Computed values

| Crystal | Space group | Case | Method | Remark | Result |
|---|---|---|---|---|---|
| gas-phase ion-pair formation e⁻ + SiMe2Et → SiMeEt⁺ + CH3⁻ + e⁻ | - | - | B2GP-PLYP-D3(BJ)//ωB97X-D3(BJ) | not checked against measurements | thermochemical reaction threshold ΔE(0 K) 10.25 eV |
| hexagonal wurtzite Al0.75Sc0.25N with a cation-site Be fraction of 2.08% and an anion-site O fraction of 2.08% | - | zero external stress, random alloy modelled by one Al35Sc12BeN47O SQS | PBEsol | the same calculation in r2SCAN+rVV10 missed its lab check | kt² 18.7 % |
| rhombohedral BaTiO3 | R3m | Cu on Ti's site | r2SCAN with HSE06 band edges | such peaks were too low in GaN; this method missed its lab check on levels | peak photon energy emitted if electron capture by the -1 charge state is radiative 1.56 eV |
| gas-phase reaction ZnCl2(NCMe) → ZnCl2 + MeCN | - | NCMe: acetonitrile | PBE0-D3(BJ) | - | r(Zn-N), leaving ligand, reactant geometry 2.105 Å; Σ(Wiberg-Mayer bond orders) to the leaving ligand 0.15; relaxed bond force constant k_relaxed for the bond that dissociates 59 N/m; net Bader charge on the leaving group in the reactant 0.09 e; vertical electronic dissociation energy (unrelaxed fragments) 88 kJ mol⁻¹ |
| the reaction TiI* → Ti* + I* on Al-terminated γ-TiAl(110) | - | - | harmonic transition-state theory on optB88-vdW//rev-vdW-DF2 | the same calculation in rev-vdW-DF2 missed its lab check on barriers | log10 of the forward rate coefficient in s⁻¹ at 200 °C 3.0; log10 of the forward rate coefficient in s⁻¹ at 300 °C 4.6; log10 of the forward rate coefficient in s⁻¹ at 400 °C 5.7; log10 of the reverse rate constant in s⁻¹ at 300 °C, per site at unit coverages 12.0 |
| RuO4 on the clean bixbyite Y2O3(111) surface | - | adsorbed as the whole molecule, 0.52 per square nanometre | HSE06-D3//r2SCAN+rVV10 | not checked against measurements; the program warned about an electronic state; the gap nearly closes, so it's sensitive to the cell and method | binding energy to the surface (negative if bound) -1.34 eV |
| wurtzite AlN | P6_3mc | pair made of interstitial N and interstitial N, lowest-energy configuration for each charge state | HSE06 | not checked against measurements | relaxation volume ΔV_rel of the +2 charge state, Fermi energy at the valence band edge 18.4 Å^3; ΔV_rel (q = +2, EF = EC) 32.4 Å^3; dE_f/dε_∥ ((001) biaxial strain, tension positive, charge state +2, EF = E_VBM) -347 meV/%; strain derivative of the defect formation energy for uniaxial stress along [100] (tensile strain positive), charge state +2, EF at the VBM, minimum over defect orientations -178 meV/%; upper limit over orientations of the formation energy vs. tensile strain slope, uniaxial stress along [100], charge +2, Fermi energy at the valence band edge -13 meV/% |
| interstitial O2 molecule in InGaZnO4 (amorphous, 270 K/ps cooling) | - | cavity-adjacent position occupied in the 0 charge state by spin-triplet O2, with a 2.59 Å In–O bond and the second O uncoordinated by metal | HISS | a learned potential made the glass; not checked against measurements, and a related check on crystals missed; one site in one model | transition level (0/−2) below Ec 0.99 eV; acceptor level (0/−1) below Ec 1.52 eV; double acceptor level (−1/−2) below Ec 0.46 eV |
| initially clean Cu(110) with 1.4 Cl atoms added per nm² | - | recoil ejection of CuCl from the surface, kick along the outward normal to the group CuCl as a whole with ligands that it shared with its neighbours, which has 7 Cu-Cu and 1 Cl-Cu bonds to the surface and whose Cu lies 1.83 Å below the highest atom, 0.72 nm² cell at 0 K, one trajectory after a recoil of 4.452 eV | r2SCAN molecular dynamics | - | instantaneous restoring force experienced by the CuCl moiety at time 20.61 fs 1.91 eV/Å; instantaneous restoring force experienced by the CuCl moiety at time 37.28 fs 1.98 eV/Å; instantaneous restoring force experienced by the CuCl moiety at time 63.94 fs 1.60 eV/Å; instantaneous restoring force experienced by the CuCl moiety at time 90.71 fs 1.31 eV/Å; instantaneous restoring force experienced by the CuCl moiety at time 130.9 fs 0.89 eV/Å; instantaneous restoring force experienced by the CuCl moiety at time 184.48 fs 0.55 eV/Å |
| polar o-phase of Hf0.5Zr0.5O2 (Pca2₁) | - | uniform switching through the tetragonal structure, (111) film, ε_biax = 0%, one quasirandom Hf16Zr16O64 cell | r2SCAN | not checked against measurements | barrier height for polarization switching 61.4 meV per formula unit; switched charge density along c divided by two (Ps) 52.0 μC cm⁻² |
| an As dangling bond (backed by one Al, one Ga and one In) near the interface of Al2O3 on As-terminated In0.5Ga0.5As(001) | - | 0.8 Å into the In0.5Ga0.5As from interface 2, the lower As-terminated (001) face of In0.5Ga0.5As against Al2O3 | HSE06 | one site in one model; the carrier is trapped on other atoms nearby | total spin magnetisation in charge state 0 1 μB; shortest interatomic distance from the As atom to a bonded neighbour, Ga, charge state 0 2.492 Å; IAO charge of the As atom, charge state 0 -0.24 e; largest Hirshfeld-projected spin on any one atom, an As atom, charge state 0 0.45 μB |
| Ir | Fm-3m | As_Ir at the (111) intrinsic stacking fault | r2SCAN | - | QTAIM charge of As in the site adjacent to the fault plane 0.36 e; nearest-neighbour distance of As at the site closest to the fault plane 2.694 Å; QTAIM charge of As at a site remote from the fault 0.35 e; nearest-neighbor distance of As far from the fault 2.726 Å; relaxation volume far from the fault 1.3 Å^3 |